Calculated properties

Compound, Space group, Method, Remark, Volume [Å³ per atom]
CaIrAl₃Ga₃, "P4mm, no. 99", DFT (r2SCAN), -, 19
Ga₂SbAs, "Cmmm, no. 65", DFT (PBEsol), doubtful: two programs disagree under PBEsol, 27
NbSiSb, "P4/nmm, no. 129", MACE-MPA-0 (machine-learned potential), -, 19
Ti₃Ru₄Al, "I4/mmm, no. 139", r²SCAN+D3(BJ)-ATM, -, 14